Calculated properties

Formula & System & Method & Remark & Co 2p3/2 binding energy (referenced to the Fermi level, calibrated to one measured line) [eV] \\
\hline
bare Co(0001) & surface Co atom (bonded to 9 Co, and to N of the adsorbate; 0.2 Å above the adsorbate-free surface's top heavy atom) beside intact adsorbed NF3, coverage 1.19 per nm² & RPBE ΔSCF on r²SCAN+rVV10 geometries & its lab check passed, but had no case like this; its calibration, in a metal, may not carry over; at best metastable, as a reacted form is lower; about the mean of a spin-split line & 778.19 \\